formula  space group  case  theory  remark  mean high-frequency relative permittivity  isotropically averaged refractive index n(λ → ∞)
NbAu₃Te₄  #215  -1% biaxial strain in the (110) plane  DFT (PBEsol)  doubtful  11.55  3.398
ScSrBaSbO₆  #8  -  HLE16  -  4.009  2.002
RbKAuAs  Amm2  -  r2SCAN meta-GGA  doubtful  6.207  2.491
Mg2BeHgZn2Te6  C2  -  DFT (PBEsol)  doubtful  8.292  2.880
KSbSe2  C2/c  -  DFT (PBEsol)  doubtful  7.112  2.667
Cu₂BaGeS₄  #152  -0.8% biaxial strain in the (0001) plane  DFT (PBEsol)  doubtful  8.406  2.899
Al₃AgAs₂Te₂  #115  -1.6% biaxial strain in the (100) plane  r2SCAN meta-GGA  doubtful  8.011  2.830
AlK₃P₂  #72  +1.6% biaxial strain in the (001) plane  DFT (PBEsol)  doubtful  6.059  2.462